DFT results

| Formula | Symmetry | System | Method | Remark | Result |
|---|---|---|---|---|---|
| In4S5Te | C2/m | - | DFT-PBEsol | - | lowest Γ-point phonon frequency excluding acoustic modes (imaginary reported as negative) -44.65 cm⁻¹ |
| Ag4Zn2Al | I4/mmm | - | MACE-MPA-0 (machine-learned potential) | doubtful: it relaxed to a cell whose proportions differ from the given one's by over 8% | formation energy 0.00 eV atom⁻¹ |
| cubic niobium monoxide | No. 221 | uniaxial strain ∥ [111]: +0.5% | PET-OMat-S (machine-learned potential) | - | lowest Γ-point phonon frequency excluding acoustic modes (imaginary reported as negative) 131.4 cm⁻¹ |
| monoclinic Ca6Al2O | No. 12 | - | DFT-HSE06 | - | calculated band gap 0.00 eV |
| rhombohedral Lu2InSe | No. 166 | - | MS-PBEl | - | mean atomic volume 24.6 A^3/atom |
| BaScLiSSe2 | Cmcm | -1% biaxial strain in the (100) plane | DFT-PBEsol | - | E_strained − E_unstrained 1.548 meV per atom; mean in-plane normal stress in the tension-positive convention -1.113 GPa |
| rhombohedral BeHgS2 | No. 160 | - | PET-MAD-S 1.6 (machine-learned potential) | - | formation energy -0.60 eV atom⁻¹ |
| tetragonal indium phosphate | No. 141 | - | DFT-PBEsol | - | θD from elastic constants 514.5 K |
| orthorhombic Hf2Zr4TiVN4 | No. 44 | - | DFT-PBEsol | - | formation energy -1.30 eV atom⁻¹ |
| orthorhombic copper germanate | No. 51 | biaxially strained by +1% in the (001) plane | HSE03 | not the ground state | maximum local spin moment 0.774 μ_B |
| orthorhombic Si3Se4 | No. 55 | - | DFT-PBEsol | doubtful: it relaxed to a cell whose proportions differ from the given one's by over 8% | mean atomic volume 20.5 A^3/atom |
| monoclinic VNbAs2P2 | No. 8 | - | PET-OMAD-S (machine-learned potential) | - | mean atomic volume 15.6 A^3/atom |